According to GGA-PBEsol, MgGa$_2$As$_2$O$_7$ (R32) (remark: doubtful) has a CBM effective mass of 0.67 m_0.
According to GGA-PBEsol, CsIrTe2 (R-3m) (+2.25% uniaxial strain along [0001], other dimensions held) (remark: doubtful) has an ε(0) of 16.6.
According to r²SCAN+SOC, LaW$_2$Si$_2$C (P4/mmm) has an electronic DOS in a window of about ±0.2 eV centered on the Fermi energy of 0.369 states/eV per atom.
At the PET-OMat-S (machine-learned potential) level, InSc (P4/mmm) shows an atomic volume of 22.6 A^3/atom.
At the HSE level, LaInSe3 (P21/m) shows a CBM effective mass of 0.74 m_0.
According to BEEF-vdW, Cs$_2$BaCaZnSe$_4$ (Cm) (biaxially strained by +1% in the (010) plane) has an energy difference ΔE with respect to the unstrained lattice of 0.636 meV atom⁻¹ and a mean in-plane stress σ$_∥$ (positive = tensile) of 0.288 GPa.
At the r²SCAN level, La2Pd2PAsO2 (P4mm) shows a C33 of 107.3 GPa, a C44 of 37.86 GPa, a ν (Hill average) of 0.304, a v$_L$ (polycrystal) of 4.585 km s⁻¹, a v$_t$ (polycrystal) of 2.431 km s⁻¹ and a Debye temperature from elastic constants of 306.7 K.
According to EAM (force field), WCo$_3$Al$_2$ (P4/mmm) (remark: doubtful: it relaxed to a cell whose proportions differ from the given one's by over 8%) has an atomic volume of 13.9 A^3/atom.
At the GGA-PBEsol level, Ba$_4$Mg$_3$ZnGe$_4$ (I$\bar{4}$2m) shows an E$_f$ of -0.55 eV/atom.
At the GAM level, BaPtSn2 (R-3m) (remark: without LO-TO splitting) shows a highest optical phonon frequency at Γ of 136 cm^-1.
At the GGA-PBEsol level, BaPtAl$_6$ (P4/mmm) shows an atomic volume of 20.3 A^3/atom.
At the rev-vdW-DF2 level, Sn$_3$Se$_2$I$_2$ (C2/m) (keeping the Sn$_3$S$_2$I$_2$ lattice) shows a calculated minimum vertical band gap of 0.487 eV.
At the r²SCAN level, VMoNbS6 (Cm) (-1% biaxial strain in the (001) plane) shows an electronic DOS in a window of about ±0.2 eV centered on the Fermi energy of 0.281 states/eV per atom.
At the GGA-PBEsol level, antifluorite Na2S (Fm-3m) shows an E$_f$ of -1.07 eV/atom. As measured, Na2S (Fm-3m) has a formation enthalpy of -369 kJ/mol.
At the r²SCAN level, Ba$_2$SrW$_2$O$_9$ (R$\bar{3}$m) shows an E$_f$ of -2.93 eV/atom.
At the HSE level, Ti$_2$Al (P$\bar{6}$2m) shows an electronic DOS in a window of about ±0.2 eV centered on the Fermi energy of 0.368 states/eV per atom.
At the AM05 level, KHgBiBr$_3$Cl$_3$ (P1) shows a CBM effective mass of 0.87 m_0.
According to GGA-PBEsol, Ti$_2$TaMo$_3$ (Cmm2) has a v$_L$ (polycrystal) of 5.361 km s⁻¹, a v$_t$ (polycrystal) of 2.518 km s⁻¹ and a Debye temperature from elastic constants of 335.9 K.
At the r²SCAN level, In$_2$AlSb$_3$ (Cm) shows an E$_f$ of 0.02 eV/atom.
According to PET-OMat-S+D3(BJ) (machine-learned potential), Sc$_3$GaInN$_5$ (Imm2) has an E$_f$ of -1.24 eV/atom.
At the HSE level, ordered Si$_{0.3}$Ge$_{0.7}$ (R3m) (biaxially strained by +1% in the (0001) plane) shows an atomic volume of 22.4 A^3/atom.
At the r²SCAN level, ZnAlBO$_4$ (I$\bar{4}$) (remark: without LO-TO splitting) shows a highest optical phonon frequency at Γ of 936 cm^-1.
At the r²SCAN level, HgZn2Te3 (P3m1) shows a CBM effective mass of 0.06 m_0.
At the GGA-PBEsol level, AgCd$_2$AlTe$_4$ (I$\bar{4}$2m) (biaxially strained by +1.5% in the (001) plane) (remark: without LO-TO splitting) shows a highest optical phonon frequency at Γ of 295 cm^-1.